Simulation summary

Ga2GeO5 (Pnnm), W substituting for Ge, 1 in 4; r2SCAN; total spin moment per cell 1.944 μ_B
Nb2Cu3O8 (P-1, No. 2), Lu_Nb, 1 out of 4; r2SCAN (remark: not the ground state; doubtful: two programs disagree under PBEsol); total spin moment per cell 4 μ_B
α′-AlH3, V_H^0 (site 2 of 4), calculated in a cell of 72 atoms; r2SCAN; total spin moment per cell 1 μ_B; maximum spin magnetic moment on a single atom 0.034 μ_B
AlIn2N3 (P3m1, No. 156), V_In^0 (site 3 of 4), calculated in a cell of 36 atoms; r2SCAN; total spin moment per cell 2.999 μ_B
ThSe2Cl2 (C2/m, No. 12), S_Cl, 1 out of 12; r²SCAN+D4; total spin moment per cell 0.995 μ_B; maximum spin magnetic moment on a single atom 0.090 μ_B
chalcopyrite ZnSnAs2 (I-42d), Re substituting for Sn, 1 in 8; r²SCAN+D3(BJ); total spin moment per cell 1 μ_B; maximum spin magnetic moment on a single atom 0.580 μ_B
ZnMg5N4 (Pmmn, No. 59), C_N (6-fold site), 1 out of 16; PBEsol; total spin moment per cell 1 μ_B; maximum spin magnetic moment on a single atom 0.406 μ_B
VY6O12 (R-3, No. 148), v_O^0 (next to 4 Y), calculated in a cell of 38 atoms; PBEsol (remark: doubtful); total spin moment per cell 0.000 μ_B
ZrHfO4 (I41md, No. 109), Sb_Hf, 1 out of 4; r2SCAN; total spin moment per cell 1 μ_B; maximum spin magnetic moment on a single atom 0.197 μ_B
SrCuInS3 (Cmcm), N substituting for S (6-fold site), 1 in 18; PBEsol (remark: doubtful); total spin moment per cell 0.278 μ_B; maximum spin magnetic moment on a single atom 0.031 μ_B
NaMnGe2O6 (C2/c), N substituting for O (4-fold site), 8.33% N; r²SCAN+rVV10; total spin moment per cell 7 μ_B; maximum spin magnetic moment on a single atom 3.456 μ_B
CaMg6VO8 (P4/mmm), neutral O vacancy (next to 1 Ca and 5 Mg), 32-atom cell; r2SCAN; total spin moment per cell 6 μ_B; maximum spin magnetic moment on a single atom 2.372 μ_B
VCa2O3 (Immm, No. 71), N_O (site 1 of 2), 1 out of 24; AM05; total spin moment per cell 1 μ_B; maximum spin magnetic moment on a single atom 2.367 μ_B
TiMgF6 (R-3, No. 148), Au_Mg, 1 out of 4; MS1; total spin moment per cell 1 μ_B; maximum spin magnetic moment on a single atom 0.684 μ_B
Al2InNP2 (Imm2, No. 44), V_Al^0, calculated in a cell of 30 atoms; r2SCAN; total spin moment per cell 1 μ_B; maximum spin magnetic moment on a single atom 0.348 μ_B
zeta-Nb2O5, Pt_Nb, 1 out of 8; r2SCAN; total spin moment per cell 1 μ_B; maximum spin magnetic moment on a single atom 0.567 μ_B
CoCaF5 (C2/c, No. 15), Sr_Ca, 1 out of 4; r2SCAN (remark: not the ground state); total spin moment per cell 16 μ_B; maximum spin magnetic moment on a single atom 3.181 μ_B
zircon-type VBiO4, Ag_V, 1 out of 6; PBEsol (remark: doubtful: the moment doesn't fit the electron count, so bands are partly filled on this k-mesh); total spin moment per cell 1.111 μ_B; maximum spin magnetic moment on a single atom 0.263 μ_B
Zr3GeO8 (I-42m), Re substituting for Zr (4-fold site), 1 in 12; HLE17; total spin moment per cell 1 μ_B; maximum spin magnetic moment on a single atom 0.776 μ_B
α-Li2O, As_O, 1 out of 16; r2SCAN; total spin moment per cell 1 μ_B; maximum spin magnetic moment on a single atom 0.352 μ_B
NiRb2Br5 (I4mm, No. 107), Cs_Rb, 1 out of 8; r2SCAN; total spin moment per cell 4 μ_B; maximum spin magnetic moment on a single atom 0.919 μ_B
MnLiNaS2 (P1, No. 1), Li_Na^0, calculated in a cell of 30 atoms; WC; total spin moment per cell 0.000 μ_B; maximum spin magnetic moment on a single atom 4.184 μ_B
SrLiP (P-6m2, No. 187), La_Sr, 1 out of 8; r²SCAN+rVV10; total spin moment per cell 1 μ_B; maximum spin magnetic moment on a single atom 0.135 μ_B
Ba2RuInO6 (Fm-3m), Hg substituting for In, 1 in 4; PBEsol (remark: not the ground state); total spin moment per cell 11 μ_B; maximum spin magnetic moment on a single atom 1.619 μ_B